Calculated properties

monoclinic AuLuPt3Zr [Cm, no. 8] was studied in PBE, where its theoretical band gap equals 0.00 eV.